Ba2ThSe4 in Pbam, (111) surface
functional: r2SCAN+rVV10
specific surface energy: 0.64 J/m^2

rock-salt tin arsenide in Fm-3m, No. 225
functional: the Boltzmann equation for a metal (on r2SCAN's electron-phonon coupling, with PBEsol's spin-orbit correction)
r2SCAN electron mean free path at 300 K, including any spin-orbit correction: 10.1 nm
phonon-limited electrical resistivity at 300 K (r2SCAN, including any spin-orbit correction): 9.64 μΩ cm
ρ(300 K) for 8 nm × 8 nm wire (r2SCAN, SOC-corrected where applicable): 16.1 μΩ cm
r2SCAN Drude scattering time τ of electrons at 300 K, including any SOC correction: 6.6 fs
resistivity anisotropy ρ_max/ρ_min (r2SCAN, with any spin-orbit correction): 1.00
r2SCAN electron-phonon resistivity at 300 K in the lowest-resistivity direction, including any SOC correction: 9.64 μΩ cm